First-principles data

Calculations on the bct Sn(1 0 0) surface (I4/mmm) (11.9 Å thick film) with LDA (VWN) yield a density of states within about 0.4 eV of the Fermi energy of 0.624 states/eV per atom. With DFT (PBEsol), we obtain for sodium on the strontium site in orthorhombic SrCaC2As4 (Pmmm) (1 in every 4 substituted) a density of states within about 0.4 eV of the Fermi energy of 0.215 states/eV per atom. With DFT-LDA, we obtain for Ga3AlN3P (P3m1) a density of states within about 0.4 eV of the Fermi energy of 0.065 states/eV per atom. With WC, we obtain for hexagonal Ta5VN6 (P-6) a density of states within about 0.4 eV of the Fermi energy of 0.189 states/eV per atom. With rev-vdW-DF2, we obtain for orthorhombic MoReS2Te2 (Imm2) a density of states within about 0.4 eV of the Fermi energy of 0.408 states/eV per atom. With DFT-LDA, we obtain for Br substituting for Se (site 1 of 4) in MoSeTe (Pm) (1 in 8) a density of states within about 0.4 eV of the Fermi energy of 0.339 states/eV per atom. Calculations on Ni substituting for Co in Be2MnCo (Fm-3m) (1 in 8) with DFT (PBEsol) yield a density of states within about 0.4 eV of the Fermi energy of 0.408 states/eV per atom, a spin polarization around the Fermi energy of -31.61 %, a net spin magnetisation per cell of 24.05 μ_B and a largest single-site spin moment (m_max) of 2.465 μ_B. With DFT (PBE), we obtain for a neutral gold vacancy in aurostibite (AuSb2) (24-atom simulation cell) a density of states within about 0.4 eV of the Fermi energy of 0.476 states/eV per atom. Calculations on a substitutional tin dopant in face-centered cubic Ag (1 in every 27 substituted) with r2SCAN+rVV10 (remark: doubtful) yield a density of states within about 0.4 eV of the Fermi energy of 0.231 states/eV per atom. With r2SCAN+rVV10, we obtain for tantalum on the hafnium site in trigonal HfTiTe4 (P-3m1) (1 in every 4 substituted) a density of states within about 0.4 eV of the Fermi energy of 0.369 states/eV per atom. Calculations on arsenic on the germanium site in trigonal CGeSi6 (P3m1) (1 in every 4 substituted) with GFN1-xTB (tight binding) yield a density of states within about 0.4 eV of the Fermi energy of 0.144 states/eV per atom. Calculations on a neutral nickel vacancy in cubic Ni2Zn3Si (Fd-3m) (24-atom simulation cell) with DFT (PBEsol) (remark: doubtful) yield a density of states within about 0.4 eV of the Fermi energy of 0.320 states/eV per atom. Calculations on silver on the ruthenium site in CsCl-type AlRu (1 in every 16 substituted) with optB88-vdW (remark: doubtful) yield a density of states within about 0.4 eV of the Fermi energy of 0.640 states/eV per atom. With DFT (PBE), we obtain for a 2D slab of Ca2CuO2Br2 (remark: doubtful) a density of states within about 0.4 eV of the Fermi energy of 0.114 states/eV per atom. Calculations on rhombohedral Au4Zn3Cd (R-3m) with DFT (PBEsol) yield a density of states within about 0.4 eV of the Fermi energy of 0.300 states/eV per atom and a mixing enthalpy with respect to R-3m AuCd and R-3m AuZn of 23.83 meV atom⁻¹. Calculations on nitrogen on the oxygen site (next to 2 Ru) in rhombohedral LaSbRu2O6 (R3) (doped with 16.7% nitrogen) with DFT (PBEsol) (remark: doubtful: the average over energy may be far from the value at the Fermi level itself, and can even change the other way) yield a density of states within about 0.4 eV of the Fermi energy of 0.388 states/eV per atom. Calculations on a neutral sulfur vacancy (site 4 of 10) in triclinic Hf2ZrNb2S10 (P1) (30-atom simulation cell) with PBE+D3(BJ) yield a density of states within about 0.4 eV of the Fermi energy of 0.265 states/eV per atom. Calculations on bismuth on the niobium site in trigonal NbWSe3Te (P3m1) (1 in every 4 substituted) with r2SCAN meta-GGA yield a density of states within about 0.4 eV of the Fermi energy of 0.383 states/eV per atom. With DFT-LDA, we obtain for sulfur on the nitrogen site in rhombohedral ZrNbCN (R3m) (doped with 14.3% sulfur) a density of states within about 0.4 eV of the Fermi energy of 0.331 states/eV per atom. With DFT (PBE), we obtain for oxygen on the nitrogen site (site 1 of 4) in trigonal Ti3Mo3C2N4 (P3m1) (doped with 25% oxygen) a density of states within about 0.4 eV of the Fermi energy of 0.510 states/eV per atom. Calculations on tetragonal CaPb (P4/mmm) with DFT (PBE) yield a density of states within about 0.4 eV of the Fermi energy of 0.480 states/eV per atom. With r2SCAN meta-GGA, we obtain for tungsten on the titanium site in hexagonal TiAl (P-6m2) (1 in every 18 substituted) a density of states within about 0.4 eV of the Fermi energy of 0.957 states/eV per atom. Calculations on rhombohedral Al4HfZrC5 (R3m) with r2SCAN meta-GGA yield a density of states within about 0.4 eV of the Fermi energy of 0.138 states/eV per atom. With LAK, we obtain for cubic TaNbCo4 (F-43m) a density of states within about 0.4 eV of the Fermi energy of 0.884 states/eV per atom, a spin polarization around the Fermi energy of -17.33 % and a largest single-site spin moment (m_max) of 1.703 μ_B. With DFT (PBE), we obtain for monoclinic Hf2Ti5IrSi8 (Pm) a density of states within about 0.4 eV of the Fermi energy of 0.475 states/eV per atom. Calculations on bismuth on the silicon site (site 2 of 4) in monoclinic TiTaSi4 (P2_1/m) (doped with 3.12% bismuth) with DFT (PBEsol) yield a density of states within about 0.4 eV of the Fermi energy of 0.434 states/eV per atom. Calculations on a neutral Co-on-Ta antisite in TaIrCo2 (P4/mmm) (32-atom cell) with r2SCAN meta-GGA yield a density of states within about 0.4 eV of the Fermi energy of 0.663 states/eV per atom, a spin polarization around the Fermi energy of -59.05 % and a largest single-site spin moment (m_max) of 2.236 μ_B. With DFT (PBE), we obtain for rhombohedral Ca2Mg3Si (R-3m) a density of states within about 0.4 eV of the Fermi energy of 0.622 states/eV per atom. Calculations on NiAs-type NiTe (biaxially strained by +0.5% in the (0001) plane) with optB86b-vdW yield a density of states within about 0.4 eV of the Fermi energy of 0.616 states/eV per atom. With r2SCAN meta-GGA, we obtain for HfWTi2O8 (Cmm2) a density of states within about 0.4 eV of the Fermi energy of 0.271 states/eV per atom, a spin polarization around the Fermi energy of 70.51 % and a largest single-site spin moment (m_max) of 0.456 μ_B. With DFT (PBE), we obtain for a neutral selenium vacancy (site 1 of 3) in a sheet of PtSeTe (36-atom simulation cell) a density of states within about 0.4 eV of the Fermi energy of 0.294 states/eV per atom. With vdW-DF, we obtain for tetragonal LaYSe2 (P4/mmm) a density of states within about 0.4 eV of the Fermi energy of 0.625 states/eV per atom and a mixing enthalpy with respect to Fm-3m LaSe and Fm-3m YSe of 43.99 meV atom⁻¹.